| formula | symmetry | system | expt. | theory | remark | result |
|---|---|---|---|---|---|---|
| CoSnSi2 | P2/c | - | - | DFT-r2SCAN | - | density 5.80 g/cm³; energy above competing phases 69 meV/atom; cohesive energy 4.56 eV/atom; states at Fermi level 0.37 per eV per atom |
| BaMnSc2S5 | Pnnm | - | - | r2SCAN+U+rVV10 | - | volume 22.2 Å³ per atom |
| RbKAuBi | P21/m | - | - | DFT-HSE06 | - | computed band gap 1.44 eV |
| Te2S5 | C2 | - | - | r2SCAN+rVV10 | - | computed band gap 1.37 eV |
| ErFe3N4 | P21 | - | - | DFT-r2SCAN | - | energy of formation -0.55 eV per atom |
| Zr7N8 | P-1 | - | - | DFT-r2SCAN | - | bulk modulus 234 GPa |
| Sr2YPSe6 | P-1 | - | - | DFT-r2SCAN | - | energy of formation -1.54 eV per atom |
| ZnGa2GeP4 | I-4 | - | - | DD-RSH-CAM with spin-orbit coupling | - | computed excess of the least direct gap over the band gap by DD-RSH-CAM 0.18 eV |
| IrCuZn3 | Cmmm | - | - | DFT-r2SCAN | - | shear modulus 58 GPa; Young's modulus 155 GPa |
| Nb3CrFe3Co3Ge2 | P3m1 | - | - | DFT-r2SCAN | - | density 8.40 g/cm³; energy above competing phases 180 meV/atom; cohesive energy 5.06 eV/atom; states at Fermi level 0.82 per eV per atom |
| Ir3InB2 | P-62m | - | - | DFT-r2SCAN | - | density 15.20 g/cm³; energy above competing phases 6 meV/atom; cohesive energy 6.30 eV/atom; states at Fermi level 0.23 per eV per atom |
| BaIn2O4 | P21/c | - | - | r2SCANh | - | net moment 0.00 μB per atom |
| Fe2VO5 | C2/c | - | - | r2SCAN+U | - | largest altermagnetic splitting 0.46 eV; lead of the best altermagnetic order over the best other 18.4 meV per magnetic atom |
| Mo7Si3 | P42/mmc | - | - | DFT-r2SCAN | - | energy of formation -0.26 eV per atom |
| FeVS3 | R3c | - | - | DFT-r2SCAN | - | density 3.94 g/cm³; energy above competing phases 81 meV/atom; cohesive energy 4.44 eV/atom; states at Fermi level 0.14 per eV per atom |
| chromium mononitride (CrN) | P-6m2 | - | CrN (NaCl type, Fm-3m): density = 6.1 g/cm³ (X-ray density, X-ray powder diffraction); CrN (rock-salt, Fm-3m): cohesive energy = 5.15 eV per atom | DFT-r2SCAN | - | density 6.46 g/cm³; energy above competing phases 333 meV/atom; cohesive energy 4.67 eV/atom; states at Fermi level 0.37 per eV per atom |
| MgSbTe | P3m1 | - | - | r2SCAN+rVV10 | - | density 4.69 g/cm³; energy above competing phases 21 meV/atom; cohesive energy 3.04 eV/atom; states at Fermi level 0.07 per eV per atom |
| Si2O3(SO3) | C2/m | - | - | r2SCAN+rVV10 | - | net moment 0.00 μB per atom |
| Y2Ni2O5 | Cmcm | - | - | r2SCAN+U | - | net moment 0.00 μB per atom |
| Ca3Bi2O | Cmcm | (150) slab | - | r2SCAN+rVV10 | - | surface energy 0.63 J/m² |
| Mg2HgO3 | R-3m | - | - | DFT-r2SCAN | - | energy of formation -2.09 eV per atom |
| Cr3TeSe2 | Cmcm | (150) slab | - | r2SCAN+rVV10 | - | work function 4.56 eV |
| YNbO3 | Pbcn | - | - | DFT-r2SCAN | - | energy of formation -3.31 eV per atom |
| ScMo3Mn2Ru6Ga4 | R-3m | - | - | DFT-r2SCAN | - | energy of formation -0.29 eV per atom |
| Ca3Sb | Cmcm | - | - | DFT-r2SCAN | the magnetic order is undecided | net moment 0.01 μB per atom |
| CaMn2As2 | I4/mmm | - | - | DFT-r2SCAN | - | density 4.87 g/cm³; energy above competing phases 84 meV/atom; cohesive energy 3.69 eV/atom |
| Lu2V3Ge4 | Pnma | - | - | DFT-r2SCAN | - | net moment 0.00 μB per atom |
| MnAuSi2 | P4/mmm | - | - | DFT-r2SCAN | - | volume 13.3 Å³ per atom |
| Ni2Pd5Sn | P4/mmm | u: 5.0, double counting: fixed, bands: r2scan, kelvin: 600 | - | r2SCAN+DMFT at 600 K with U = 5 eV and a fixed double counting, paramagnetic | - | paramagnet's gap by DMFT 0.0 eV; paramagnet's largest lasting local moment along one axis by DMFT 0.52 μB; largest instantaneous local moment along one axis by DMFT 1.06 μB |
| Li3ZnGaS4 | P1 | non-spin-polarized | - | DFT-r2SCAN | - | volume 18.8 Å³ per atom |
| RbTiCdAs2 | Pmmn | - | - | DFT-r2SCAN | - | net moment 0.00 μB per atom |
| Zn3MoO6 | P31m | - | - | DFT-r2SCAN | - | computed band gap 2.10 eV |